DFT results

When a sheet of AgBr is calculated with DFT-HSE06, the electron affinity is 4.17 eV.